* Fr2RbCuF6 (space group Fm-3m): r2SCAN meta-GGA mean Bader effective charge Q_B of Fr 0.94 e, mean Bader effective charge Q_B of Rb 0.90 e, mean Bader effective charge Q_B of Cu 1.74 e, mean Bader effective charge Q_B of F -0.75 e
* Ca2CuFeO3S (space group P4/nmm): r2SCAN meta-GGA mean Bader effective charge Q_B of Ca 1.57 e, mean Bader effective charge Q_B of Cu 0.42 e, mean Bader effective charge Q_B of Fe 1.72 e, mean Bader effective charge Q_B of O -1.37 e, mean Bader effective charge Q_B of S -1.18 e
* Sr2NiRh3 (space group R-3m): r2SCAN meta-GGA mean Bader effective charge Q_B of Sr 1.26 e, mean Bader effective charge Q_B of Ni -0.26 e, mean Bader effective charge Q_B of Rh -0.76 e
* In2Te3 (space group P-3m1): r2SCAN+rVV10 mean Bader effective charge Q_B of In 0.86 e, mean Bader effective charge Q_B of Te -0.57 e
* ScPtAl4Ge2 (space group R-3m): r2SCAN meta-GGA mean Bader effective charge Q_B of Sc 1.59 e, mean Bader effective charge Q_B of Pt -4.53 e, mean Bader effective charge Q_B of Al 1.92 e, mean Bader effective charge Q_B of Ge -2.36 e
* ordered K0.5Na0.5PbF3 (space group P21/c): r2SCAN meta-GGA mean Bader effective charge Q_B of K 0.88 e, mean Bader effective charge Q_B of Na 0.90 e, mean Bader effective charge Q_B of Pb 1.56 e, mean Bader effective charge Q_B of F -0.82 e
* C10H8N2O2S2Sn (space group P-1): r2SCAN+rVV10 mean Bader effective charge Q_B of N -0.73 e, mean Bader effective charge Q_B of H 0.10 e, mean Bader effective charge Q_B of Sn 1.20 e, mean Bader effective charge Q_B of C 0.13 e, mean Bader effective charge Q_B of O -0.71 e, mean Bader effective charge Q_B of S -0.22 e
* C8H18BBr2NO2 (space group P-1): r2SCAN+rVV10 mean Bader effective charge Q_B of C 0.27 e, mean Bader effective charge Q_B of H 0.05 e, mean Bader effective charge Q_B of B 1.87 e, mean Bader effective charge Q_B of O -1.20 e, mean Bader effective charge Q_B of N -1.30 e, mean Bader effective charge Q_B of Br -0.59 e